Relaxed structures from a DFT study of these cases:
- tris(tert-butoxy)(hydroxy)silane adsorbed on a full inhibitor layer of butanethiol (bound by BuSH → C4H9S* + ½ H2; 5.9 per nm²) on bare Mo(110)
- the reaction [C4H9S]* + Si(OH)(OtBu)3 → OH* + [C4H9S]Si(OtBu)3 (Si(OH)(OtBu)3 = tris(tert-butoxy)(hydroxy)silane) at a full inhibitor layer of butanethiol (bound by BuSH → C4H9S* + ½ H2; 5.9 per nm²) on bare Mo(110)
- the reaction Si(OH)(OtBu)3 → Si(OtBu)3* + OH* (Si(OH)(OtBu)3 = tris(tert-butoxy)(hydroxy)silane) at a full inhibitor layer of butanethiol (bound by BuSH → C4H9S* + ½ H2; 5.9 per nm²) on bare Mo(110)
- the reaction Si(OH)(OtBu)3 → Si(OH)(OtBu)2* + OtBu* (Si(OH)(OtBu)3 = tris(tert-butoxy)(hydroxy)silane) at a full inhibitor layer of butanethiol (bound by BuSH → C4H9S* + ½ H2; 5.9 per nm²) on bare Mo(110)
- tris(tert-butoxy)(hydroxy)silane adsorbed on a full inhibitor layer of butanethiol (bound by BuSH → C4H9S* + ½ H2; 5.9 per nm²), less one molecule per cell, on bare Mo(110)
- the reaction Si(OH)(OtBu)3 → Si(OtBu)3* + OH* (Si(OH)(OtBu)3 = tris(tert-butoxy)(hydroxy)silane) at a full inhibitor layer of butanethiol (bound by BuSH → C4H9S* + ½ H2; 5.9 per nm²), less one molecule per cell, on bare Mo(110)
- the reaction [C4H9S]* + Si(OH)(OtBu)3 → OH* + [C4H9S]Si(OtBu)3 (Si(OH)(OtBu)3 = tris(tert-butoxy)(hydroxy)silane) at a full inhibitor layer of butanethiol (bound by BuSH → C4H9S* + ½ H2; 5.9 per nm²), less one molecule per cell, on bare Mo(110)
- the reaction Si(OH)(OtBu)3 → Si(OH)(OtBu)2* + OtBu* (Si(OH)(OtBu)3 = tris(tert-butoxy)(hydroxy)silane) at a full inhibitor layer of butanethiol (bound by BuSH → C4H9S* + ½ H2; 5.9 per nm²), less one molecule per cell, on bare Mo(110)

They can include metastable forms and reference structures, such as a clean host or a free molecule. Learned potentials proposed many of the starting structures, and made any amorphous part.

A slab (C48H109Mo88O4S9Si), relaxed in r2SCAN+rVV10 with the first 44 atoms held:
259
Lattice="12.9631 0 0 -6.1003 11.8623 0 0 0 32.5" pbc="T T F"
Mo 6.482 0 6
Mo 9.15 0.539 6
Mo 11.819 1.078 6
Mo 1.525 1.618 6
Mo 4.194 2.157 6
Mo 6.863 2.696 6
Mo 9.532 3.235 6
Mo -0.762 3.774 6
Mo 1.906 4.314 6
Mo 4.575 4.853 6
Mo 7.244 5.392 6
Mo -3.05 5.931 6
Mo -0.381 6.47 6
Mo 2.288 7.01 6
Mo 4.957 7.549 6
Mo 7.625 8.088 6
Mo -2.669 8.627 6
Mo 0 9.166 6
Mo 2.669 9.706 6
Mo 5.338 10.245 6
Mo -4.957 10.784 6
Mo -2.288 11.323 6
Mo 0 0 8.223
Mo 2.669 0.539 8.223
Mo 5.338 1.078 8.223
Mo 8.007 1.618 8.223
Mo 10.676 2.157 8.223
Mo 0.381 2.696 8.223
Mo 3.05 3.235 8.223
Mo 5.719 3.774 8.223
Mo 8.388 4.314 8.223
Mo -1.906 4.853 8.223
Mo 0.763 5.392 8.223
Mo 3.431 5.931 8.223
Mo 6.1 6.47 8.223
Mo 8.769 7.01 8.223
Mo -1.525 7.549 8.223
Mo 1.144 8.088 8.223
Mo 3.813 8.627 8.223
Mo 6.482 9.166 8.223
Mo -3.813 9.706 8.223
Mo -1.144 10.245 8.223
Mo 1.525 10.784 8.223
Mo 4.194 11.323 8.223
Mo 11.795 1.098 10.421
Mo 1.541 1.605 10.443
Mo 6.839 2.718 10.437
Mo 1.885 4.343 10.443
Mo -3.06 5.953 10.438
Mo 7.61 8.096 10.446
Mo -2.659 8.619 10.448
Mo 2.654 9.713 10.428
Mo 5.348 10.227 10.444
Mo -2.304 11.337 10.422
Mo 0.394 11.843 10.435
Mo 9.15 0.54 10.452
Mo 4.182 2.158 10.462
Mo 9.541 3.237 10.475
Mo -0.775 3.777 10.468
Mo 4.564 4.851 10.453
Mo 7.24 5.385 10.461
Mo -0.4 6.474 10.456
Mo 2.288 6.997 10.46
Mo 4.97 7.543 10.468
Mo 0.014 9.164 10.46
Mo -4.948 10.784 10.454
Mo 6.859 11.858 12.55
Mo 5.337 1.039 12.575
Mo 7.982 1.591 12.555
Mo 0.38 2.665 12.572
Mo 3.072 3.204 12.591
Mo 8.381 4.333 12.643
Mo -1.882 4.819 12.626
Mo 6.107 6.47 12.596
Mo 8.809 6.976 12.614
Mo 1.16 8.079 12.59
Mo 3.835 8.601 12.58
Mo -3.777 9.689 12.56
Mo -1.122 10.235 12.57
Mo 4.214 11.283 12.563
Mo 5.754 3.765 12.69
Mo 0.824 5.378 12.673
Mo 3.427 5.92 12.686
Mo -1.514 7.53 12.69
Mo 6.51 9.178 12.731
Mo 1.545 10.789 12.736
Mo 2.642 0.501 12.775
Mo 10.629 2.097 12.763
S 9.195 0.63 14.385
S 3.988 1.918 14.399
S -1.031 3.411 14.4
S 0.205 9.532 14.44
S -4.883 10.957 14.396
S 5.182 8.005 14.475
S -2.821 6.711 14.631
S 7.151 3.801 14.706
S 2.187 5.244 14.702
H 7.341 6.102 15.498
H 2.311 7.506 15.611
H -2.606 8.946 15.568
H 5.132 10.009 15.766
H 0.177 11.456 15.825
H 1.009 0.865 15.937
C 7.08 5.151 15.971
C 2.075 6.527 16.037
C -2.861 7.974 15.999
H 8.951 2.257 16.07
H 3.992 3.58 16.055
C 5.057 8.962 16.075
C 0.098 10.397 16.087
C -5.075 11.649 16.117
C 9.024 1.171 16.156
C 3.915 2.497 16.164
C -1.17 3.857 16.193
H -1.22 4.947 16.162
H 6.043 5.206 16.319
H -3.901 8.007 16.333
H 1.031 6.535 16.366
H 4.039 8.779 16.429
H -0.92 10.21 16.438
H 6.893 11.34 16.445
H 8.048 0.8 16.476
H 2.904 2.266 16.51
H 10.825 3.483 16.527
H 5.967 2.099 16.628
H 0.923 3.608 16.593
H 11.102 1.01 16.663
H 9.051 4.744 16.667
H 7.09 8.769 16.723
H 2.134 10.134 16.705
H -3.015 11.462 16.679
H 4.047 6.208 16.807
H -0.892 7.612 16.758
C 10.13 0.746 17.096
C 4.984 1.964 17.094
C -0.035 3.392 17.081
C 8.04 4.788 17.088
C -1.927 7.552 17.118
C 6.084 8.581 17.118
C 1.127 9.97 17.109
C -4.003 11.253 17.108
H -0.083 2.308 17.231
C 3.011 6.126 17.163
H 4.027 11.52 17.221
H 4.852 0.89 17.263
H 6.026 7.506 17.314
H 1.038 8.896 17.297
H -4.043 10.175 17.291
H 2.856 5.065 17.394
H -2.109 6.498 17.355
H 7.807 3.779 17.452
H 8.262 6.762 17.915
H 1.979 1.227 18.212
H 5.084 3.782 18.232
H -0.036 5.191 18.246
H 2.97 7.998 18.226
H -1.94 9.431 18.172
H 5.942 10.429 18.205
H 1.022 11.817 18.194
H 9.961 2.517 18.306
C 8.029 5.752 18.266
C 1.922 0.154 18.421
C 4.932 2.713 18.428
C -0.112 4.112 18.427
C 2.836 6.934 18.442
C -2.087 8.37 18.394
C 5.877 9.357 18.417
C 0.952 10.748 18.412
C 9.957 1.431 18.455
H 7.018 5.805 18.683
H -3.12 8.275 18.746
H 1.806 6.822 18.8
H 4.857 9.184 18.778
H -0.065 10.588 18.79
H -5.189 11.837 18.805
H 8.966 1.189 18.854
H 3.925 2.622 18.853
H -1.103 3.95 18.867
H 10.025 5.28 18.948
H 1.957 3.816 19.009
H 12.021 1.246 19.087
H 6.973 2.349 19.069
H 2.982 10.491 19.129
H -2.141 11.766 19.127
H 4.839 6.632 19.189
H -0.095 8.039 19.181
H 7.896 9.155 19.179
C 5.953 2.226 19.446
C 0.954 3.688 19.424
C 9.011 5.339 19.351
C 11.019 1.052 19.476
C 3.807 6.508 19.534
C -1.135 7.941 19.502
C 6.869 8.996 19.515
C 1.958 10.383 19.495
C -3.163 11.656 19.498
H 5.808 1.167 19.672
H 0.844 2.638 19.707
H 4.863 11.855 19.736
H 8.752 4.358 19.753
H 3.656 5.459 19.805
H -1.299 6.897 19.78
H 6.777 7.948 19.811
H 1.832 9.351 19.827
H -3.284 10.622 19.83
H 9.014 6.041 20.186
H 0.894 4.283 20.338
H 2.832 0.441 20.372
H 10.904 1.629 20.397
H 5.878 2.771 20.389
H 3.691 7.095 20.448
H -1.265 8.551 20.4
H 6.714 9.608 20.407
H 1.85 11.03 20.369
H 5.84 5.206 20.492
O 6.451 5.34 21.221
H 8.304 2.881 21.377
H 2.756 3.158 21.572
H 6.855 0.957 22.021
H 7.989 7.19 21.996
H 1.83 5.474 22.065
H 5.537 7.683 22.232
C 8.553 3.06 22.424
C 2.957 3.018 22.636
H 8.735 4.129 22.558
O 4.29 5.015 22.599
H 3.832 2.376 22.745
H 9.474 2.523 22.659
Si 5.9 4.837 22.678
O 6.2 3.276 23.003
C 8.139 7.459 23.042
C 7.129 1.107 23.067
H 2.094 2.523 23.088
C 2.012 5.294 23.125
H 8.382 8.523 23.098
H 8.004 0.495 23.291
C 7.422 2.579 23.324
C 3.209 4.369 23.297
C 5.684 7.914 23.289
H 8.986 6.891 23.433
H 5.847 8.99 23.383
H 1.115 4.854 23.566
H 2.203 6.255 23.607
H 6.299 0.773 23.692
O 6.648 5.73 23.808
C 6.883 7.156 23.849
H 4.775 7.65 23.832
C 7.749 2.819 24.793
C 3.556 4.208 24.772
H 4.417 3.55 24.896
H 7.918 3.88 24.976
H 8.642 2.261 25.079
H 3.792 5.178 25.214
H 2.712 3.778 25.314
C 7.088 7.489 25.32
H 6.919 2.486 25.42
H 7.301 8.552 25.447
H 7.924 6.915 25.722
H 6.192 7.24 25.891

A slab (C48H109Mo88O4S9Si), relaxed in r2SCAN+rVV10 with the first 44 atoms held:
259
Lattice="12.9631 0 0 -6.1003 11.8623 0 0 0 32.5" pbc="T T F"
Mo 6.482 0 6
Mo 9.15 0.539 6
Mo 11.819 1.078 6
Mo 1.525 1.618 6
Mo 4.194 2.157 6
Mo 6.863 2.696 6
Mo 9.532 3.235 6
Mo -0.762 3.774 6
Mo 1.906 4.314 6
Mo 4.575 4.853 6
Mo 7.244 5.392 6
Mo -3.05 5.931 6
Mo -0.381 6.47 6
Mo 2.288 7.01 6
Mo 4.957 7.549 6
Mo 7.625 8.088 6
Mo -2.669 8.627 6
Mo 0 9.166 6
Mo 2.669 9.706 6
Mo 5.338 10.245 6
Mo -4.957 10.784 6
Mo -2.288 11.323 6
Mo 0 0 8.223
Mo 2.669 0.539 8.223
Mo 5.338 1.078 8.223
Mo 8.007 1.618 8.223
Mo 10.676 2.157 8.223
Mo 0.381 2.696 8.223
Mo 3.05 3.235 8.223
Mo 5.719 3.774 8.223
Mo 8.388 4.314 8.223
Mo -1.906 4.853 8.223
Mo 0.763 5.392 8.223
Mo 3.431 5.931 8.223
Mo 6.1 6.47 8.223
Mo 8.769 7.01 8.223
Mo -1.525 7.549 8.223
Mo 1.144 8.088 8.223
Mo 3.813 8.627 8.223
Mo 6.482 9.166 8.223
Mo -3.813 9.706 8.223
Mo -1.144 10.245 8.223
Mo 1.525 10.784 8.223
Mo 4.194 11.323 8.223
Mo 9.141 0.538 10.45
Mo 11.794 1.098 10.424
Mo 6.836 2.724 10.433
Mo 1.883 4.326 10.443
Mo -3.053 5.946 10.448
Mo 2.297 7.002 10.439
Mo 7.614 8.098 10.437
Mo -2.654 8.614 10.443
Mo 2.652 9.712 10.425
Mo 5.348 10.225 10.436
Mo -4.95 10.788 10.442
Mo -2.304 11.342 10.425
Mo 0.393 11.843 10.435
Mo 1.552 1.619 10.472
Mo 4.187 2.156 10.467
Mo 9.544 3.238 10.494
Mo -0.777 3.766 10.475
Mo 4.543 4.849 10.472
Mo 7.245 5.383 10.453
Mo -0.402 6.475 10.466
Mo 4.975 7.549 10.457
Mo 0.01 9.169 10.456
Mo 6.837 11.855 12.55
Mo 5.323 1.063 12.579
Mo 7.962 1.595 12.552
Mo 0.345 2.664 12.597
Mo 0.802 5.4 12.602
Mo 3.44 5.919 12.617
Mo 6.109 6.478 12.595
Mo 8.804 6.976 12.59
Mo 1.192 8.079 12.586
Mo 3.829 8.602 12.582
Mo -3.777 9.68 12.556
Mo -1.133 10.242 12.557
Mo 4.21 11.275 12.555
Mo 5.778 3.789 12.669
Mo 8.371 4.326 12.66
Mo -1.86 4.815 12.712
Mo -1.5 7.537 12.707
Mo 6.526 9.185 12.716
Mo 2.599 0.487 12.754
Mo 10.596 2.074 12.759
Mo 3.062 3.243 12.758
Mo 1.521 10.792 12.759
S 9.085 0.506 14.364
S 3.944 1.748 14.428
S -1.078 3.278 14.439
S 5.229 8.006 14.435
S 0.156 9.408 14.39
S -4.919 10.876 14.37
S 2.199 4.869 14.541
S -2.83 6.522 14.551
S 7.125 3.717 14.711
H 7.337 6 15.542
H 2.762 6.956 15.575
H -2.598 8.619 15.709
H 4.077 5.787 15.754
H 5.22 9.949 15.798
C 2.998 5.926 15.857
H 1.144 0.732 15.981
H 4.186 3.459 16.032
C 7.052 5.048 15.997
H 0.058 11.12 16.01
H 8.832 2.029 16.149
C -2.844 7.615 16.066
C 5.146 8.892 16.067
C 0.062 10.034 16.136
C -4.997 11.512 16.12
C 8.909 0.939 16.165
C 3.964 2.4 16.167
C -1.162 3.732 16.236
H -0.984 4.806 16.217
H 6.011 5.119 16.33
H -3.887 7.613 16.394
H 4.136 8.7 16.439
H 7.938 0.539 16.465
H 2.94 2.302 16.539
H 10.768 3.554 16.545
H -0.92 9.732 16.505
H 6.97 11.248 16.485
H 10.993 0.71 16.602
H 5.968 1.813 16.585
H 2.141 9.813 16.6
H -2.929 11.186 16.573
H 0.844 3.187 16.735
H 7.188 8.663 16.666
H 8.997 4.631 16.773
H -0.882 7.14 16.787
C -3.905 11.024 17.047
C 10.028 0.461 17.062
C 4.988 1.759 17.073
C -0.162 3.05 17.147
C 7.965 4.649 17.141
C 6.19 8.468 17.074
C 1.171 9.573 17.054
H 4.762 0.699 17.228
H -0.344 1.972 17.19
C -1.916 7.123 17.157
H 6.123 7.389 17.236
H 1.139 8.482 17.164
H -3.998 9.946 17.209
H 3.901 11.233 17.155
C 2.524 5.603 17.258
H 1.453 5.825 17.345
H 7.727 3.623 17.449
H -2.148 6.078 17.385
H 2.639 4.533 17.46
H 8.172 6.575 18.08
H 3.181 7.469 18.101
H 2.243 0.976 18.185
H 5.245 3.545 18.24
H 4.378 6.193 18.169
H -1.865 8.994 18.223
H 6.047 10.284 18.204
H 9.959 2.197 18.323
C 3.307 6.399 18.298
H 1.08 11.339 18.26
C 9.922 1.108 18.444
C 5.046 2.48 18.42
C 7.877 5.56 18.356
C -2.024 7.935 18.443
C 6 9.208 18.395
C 1.041 10.256 18.414
C -3.977 11.768 18.38
H -0.107 4.739 18.471
C -0.238 3.655 18.552
H 6.821 5.643 18.657
H -3.046 7.858 18.831
H 4.987 9.011 18.765
H 0.047 10.049 18.826
H -4.984 11.652 18.798
H 8.935 0.887 18.865
H 7.087 1.93 18.862
H 4.063 2.436 18.907
H 11.989 0.734 18.975
H -1.247 3.504 18.955
H 3.103 10.016 19.022
H -1.941 11.349 19.002
H 1.802 3.214 19.142
H -0.013 7.524 19.137
H 8.031 8.976 19.119
H 9.781 4.999 19.212
C 6.107 1.906 19.346
C 10.996 0.656 19.423
C 2.102 9.847 19.424
C -2.952 11.324 19.414
C 0.787 3.098 19.531
C 8.732 5.066 19.514
C -1.039 7.479 19.512
C 7.007 8.841 19.475
H 5.891 0.864 19.596
H 0.627 2.037 19.723
C 2.903 6.079 19.729
H 2.022 8.789 19.682
H 4.749 11.479 19.723
H 8.421 4.068 19.836
H -1.236 6.448 19.816
H 6.898 7.799 19.784
H -3.143 10.304 19.756
H 1.831 6.235 19.883
H 3.128 5.038 19.971
H 3.133 0.116 20.29
H 10.994 1.267 20.329
H 6.188 2.459 20.281
H 2.014 10.425 20.348
H 6.225 4.926 20.361
H 8.68 5.725 20.386
H 3.446 6.699 20.445
H -1.095 8.107 20.405
H 6.881 9.467 20.362
H 0.741 3.623 20.488
O 5.709 4.965 21.171
H 8.595 1.195 21.257
H 9.961 3.29 21.493
H 4.277 2.875 21.686
H 5.957 7.661 22
H 8.463 7.999 22.044
O 7.401 3.274 22.186
C 8.464 1.176 22.34
H 3.262 5.087 22.335
Si 6.519 4.588 22.544
H 7.516 0.683 22.562
C 9.777 3.301 22.569
C 4.166 2.513 22.71
H 9.275 0.591 22.779
H 3.228 1.957 22.775
H 4.988 1.829 22.928
C 8.462 2.598 22.887
H 9.741 4.339 22.903
O 7.546 5.745 23.03
H 10.608 2.797 23.067
C 5.969 7.616 23.089
C 8.454 7.924 23.133
H 2.086 4.205 23.324
C 3.069 4.68 23.327
H 5.133 6.998 23.42
H -3.562 7.489 23.457
H 5.824 8.626 23.479
H -4.593 8.929 23.55
C 7.294 7.051 23.591
C 4.149 3.672 23.7
O 5.415 4.368 23.712
H 3.053 5.5 24.048
C 8.19 2.603 24.386
H 7.229 2.134 24.601
H 8.17 3.624 24.772
H 8.971 2.051 24.913
C 3.949 3.161 25.12
C 7.279 6.904 25.107
H 2.981 2.666 25.217
H 4.733 2.448 25.38
H 6.475 6.231 25.408
H 8.229 6.491 25.453
H 7.126 7.872 25.588
H 3.99 3.992 25.826

A slab (C44H100Mo88O4S8Si), relaxed in r2SCAN+rVV10 with the first 44 atoms held:
245
Lattice="12.9631 0 0 -6.1003 11.8623 0 0 0 32.5" pbc="T T F"
Mo 6.482 0 6
Mo 9.15 0.539 6
Mo 11.819 1.078 6
Mo 1.525 1.618 6
Mo 4.194 2.157 6
Mo 6.863 2.696 6
Mo 9.532 3.235 6
Mo -0.762 3.774 6
Mo 1.906 4.314 6
Mo 4.575 4.853 6
Mo 7.244 5.392 6
Mo -3.05 5.931 6
Mo -0.381 6.47 6
Mo 2.288 7.01 6
Mo 4.957 7.549 6
Mo 7.625 8.088 6
Mo -2.669 8.627 6
Mo 0 9.166 6
Mo 2.669 9.706 6
Mo 5.338 10.245 6
Mo -4.957 10.784 6
Mo -2.288 11.323 6
Mo 0 0 8.223
Mo 2.669 0.539 8.223
Mo 5.338 1.078 8.223
Mo 8.007 1.618 8.223
Mo 10.676 2.157 8.223
Mo 0.381 2.696 8.223
Mo 3.05 3.235 8.223
Mo 5.719 3.774 8.223
Mo 8.388 4.314 8.223
Mo -1.906 4.853 8.223
Mo 0.763 5.392 8.223
Mo 3.431 5.931 8.223
Mo 6.1 6.47 8.223
Mo 8.769 7.01 8.223
Mo -1.525 7.549 8.223
Mo 1.144 8.088 8.223
Mo 3.813 8.627 8.223
Mo 6.482 9.166 8.223
Mo -3.813 9.706 8.223
Mo -1.144 10.245 8.223
Mo 1.525 10.784 8.223
Mo 4.194 11.323 8.223
Mo 9.134 0.537 10.449
Mo 11.789 1.09 10.419
Mo 6.84 2.721 10.447
Mo 1.89 4.336 10.445
Mo 7.26 5.369 10.433
Mo 2.307 7 10.439
Mo 7.61 8.092 10.438
Mo -2.657 8.612 10.447
Mo 0.011 9.167 10.45
Mo 2.656 9.725 10.44
Mo 5.364 10.218 10.424
Mo -2.312 11.344 10.421
Mo 0.396 11.846 10.433
Mo 1.531 1.596 10.455
Mo 4.182 2.164 10.462
Mo 9.549 3.235 10.486
Mo -0.762 3.766 10.475
Mo 4.553 4.861 10.458
Mo -3.045 5.932 10.462
Mo -0.397 6.461 10.507
Mo 4.968 7.546 10.452
Mo -4.956 10.782 10.455
Mo 12.921 0.011 12.587
Mo 5.312 1.054 12.569
Mo 7.976 1.603 12.572
Mo 0.335 2.665 12.582
Mo 3.1 3.252 12.609
Mo 6.137 6.473 12.582
Mo 8.76 6.983 12.591
Mo 1.17 8.063 12.605
Mo 3.831 8.658 12.567
Mo -3.802 9.691 12.561
Mo -1.16 10.264 12.552
Mo 4.215 11.276 12.571
Mo 10.65 2.111 12.652
Mo 5.767 3.772 12.697
Mo 8.381 4.302 12.679
Mo 0.879 5.444 12.655
Mo 3.441 5.91 12.686
Mo -1.502 7.583 12.708
Mo 6.505 9.169 12.701
Mo 2.62 0.507 12.772
Mo -1.928 4.791 12.754
Mo 1.508 10.778 12.761
S 9.062 0.374 14.346
S 3.963 1.882 14.383
S -0.161 4.127 14.401
S 4.755 7.345 14.355
S 0.087 9.354 14.353
S -4.905 10.904 14.378
S -2.828 6.485 14.469
S 7.209 3.552 14.691
H 7.484 5.749 15.738
H -2.664 8.359 15.917
H 11.351 0.858 15.978
H 2.23 4.475 16.045
H 1.118 0.626 16.137
C 7.293 4.743 16.121
C -2.781 7.296 16.142
C 0.134 9.821 16.139
H 0.213 10.911 16.121
C 9.279 0.34 16.185
C 4.069 2.306 16.19
H 0.408 2.732 16.23
H 4.272 3.38 16.175
C 0.203 3.804 16.19
C 4.658 7.184 16.199
C -4.973 11.395 16.175
H 2.209 9.358 16.302
H 6.079 1.613 16.4
H 4.802 6.121 16.401
H 6.67 7.907 16.351
H 3.26 11.141 16.431
H -0.718 6.904 16.533
H 3.639 7.46 16.48
H -2.881 11.046 16.453
H 7.022 11.047 16.549
H 8.359 0.744 16.616
C 10.512 1.094 16.645
H 3.068 2.147 16.599
H 10.341 2.173 16.56
H 9.345 4.389 16.62
H 6.308 4.722 16.595
H 9.189 7.135 16.573
H -0.836 9.548 16.562
H -0.719 3.996 16.742
C 1.371 4.613 16.712
H 1.132 5.681 16.67
H 5.451 9.097 16.764
C 5.714 8.036 16.878
H 1.161 8.101 16.919
C 1.289 9.189 16.876
C 5.14 1.564 16.964
C -1.683 6.761 17.033
C -3.818 10.867 16.995
H 4.874 0.507 17.059
C 8.36 4.245 17.081
H -3.914 9.783 17.106
H 8.241 3.16 17.198
H -1.812 5.681 17.155
C 10.861 0.708 18.083
H -0.066 1.447 18.083
C 1.725 4.209 18.142
H 3.801 4.833 18.088
H 5.033 11.507 18.088
H 2.523 0.735 18.249
H 1.945 3.136 18.173
H 5.575 3.245 18.225
H 1.484 10.854 18.217
C 5.329 2.184 18.35
H -1.539 8.505 18.282
C 1.429 9.763 18.28
H 8.439 5.97 18.38
H 6.111 6.614 18.434
C -1.672 7.427 18.407
C 5.899 7.685 18.351
H 3.559 9.523 18.441
C -3.761 11.524 18.373
C 8.323 4.884 18.465
H 7.983 8.256 18.522
H 9.968 0.788 18.717
H 7.376 1.53 18.66
C 11.992 1.522 18.689
C 2.907 4.989 18.696
H 2.701 6.062 18.696
H -1.238 2.579 18.751
H 0.851 4.35 18.787
H -1.72 10.916 18.786
H 4.378 2.158 18.896
H 7.335 4.719 18.912
H 0.399 6.97 18.871
H -2.654 7.298 18.88
H 4.965 7.846 18.899
H 0.529 9.535 18.863
H 6.862 9.557 18.898
H -4.742 11.444 18.855
H 10.391 4.479 18.962
H 2.647 8.139 19.033
C 7.024 8.479 19
C 2.657 9.231 18.991
C 6.414 1.514 19.182
C -0.59 6.881 19.329
C -2.698 10.918 19.277
H 6.169 0.471 19.392
C 9.396 4.321 19.386
H 9.268 3.243 19.523
H -0.757 5.824 19.549
H -2.943 9.883 19.524
H 12.23 1.168 19.694
H 3.144 4.692 19.721
H 2.737 9.59 20.016
H 4.952 10.27 19.953
H 6.551 2.024 20.139
H 7.114 8.26 20.067
H -2.6 11.471 20.213
H -0.565 7.417 20.28
H 9.377 4.79 20.372
O 5.163 10.789 20.733
H 4.947 6.345 20.993
H 2.493 6.857 21.151
H -5.016 11.227 21.196
H 2.661 11.36 21.447
H 10.587 1.202 21.611
H -3.969 8.964 21.59
O 4.172 8.694 21.881
C 5.043 6.466 22.074
Si 5.155 9.958 22.141
C 2.592 6.976 22.23
H 6.044 6.836 22.297
C -5.027 11.388 22.275
H 0.245 0.195 22.517
H 4.915 5.488 22.544
C 2.42 11.487 22.504
H 2.005 0.016 22.565
H 7.705 0.347 22.58
C 10.291 1.394 22.643
H 9.537 2.185 22.647
C 3.995 7.448 22.584
H 1.851 7.704 22.567
O 6.604 9.368 22.573
H 2.379 6.016 22.706
C -4.011 9.133 22.667
H 2.076 10.531 22.903
H -3.062 9.566 22.988
C -5.169 10.06 23.01
H 11.161 1.745 23.201
H -4.141 8.17 23.165
C 9.734 0.126 23.28
O 4.679 10.989 23.303
C 4.128 7.669 24.086
H 5.132 8.017 24.338
H 3.406 8.413 24.427
C -5.268 10.274 24.515
H 3.943 6.736 24.621
C 9.373 0.365 24.739
H 6.83 10.896 24.749
H 8.611 1.141 24.825
H -4.367 10.762 24.893
H 7.583 9.315 25.024
H 2.891 11.309 25.188
H 10.257 0.679 25.296
